At the r²SCAN level, Ba2Pd6AlSn (C2/m, No. 12) shows a per-atom electron population of the occupied Sn(5s) states of 1.4, an occupied Sn 5s band centre relative to EF of -7.94 eV, a per-atom electron population of the occupied Sn(5p) states of 2.9 and an occupied Sn 5p band centre relative to EF of -2.83 eV.

According to r2SCAN shifted to the HSE06 gap, BaCaCuO3 (C2/m, No. 12) has a n∞ of 2.19, an ε∞ of 4.80, a 589 nm refractive index of 2.36, an optical birefringence (λ → ∞) of 0.636, a Δn(589 nm) of 0.949 and a direct absorption edge (α = 1 μm⁻¹) of 3.27 eV.

At the r2SCAN+U level, TmNi2SbO6 (R3, No. 146) shows an average electron effective mass of 0.41 m0.

According to r2SCAN shifted to the HSE06 gap, kurgantaite (SrCaB5O9Cl·H2O) has a direct absorption edge (α = 1 μm⁻¹) of 7.72 eV, a calculated onset–gap separation (E_onset − E_gap) of 0.58 eV, a direct absorption edge (α = 10 μm⁻¹) of 8.37 eV, an α_dir(589 nm) of 0.00 per μm and an ideal PCE at 0.5 μm absorber thickness (direct transitions only) of 0.0 %.

According to r2SCAN+rVV10, RhIrTe4 (P2/m, No. 10) has a minimum Ir–Te interatomic distance of 2.65 Å and a minimum Rh–Te interatomic distance of 2.65 Å.

According to r2SCAN+U, Ba8Mn8O21 (Pm, No. 6) has a cell volume per atom of 14.2 Å³/atom.

At the r²SCAN level, BaNiPdAs2 (I-4m2) shows an abs. cross section per particle volume (small sphere in water, 400–700 nm) of 23 μm²/μm³ and an abs. cross section per particle volume (small sphere in water, 700–1350 nm) of 12 μm²/μm³.

According to HSE, K3Sc3MoO8 (C2/m, No. 12) has a largest magnitude of the magnetisation integrated over one Mo-centred atomic sphere of 1.09 Bohr magnetons.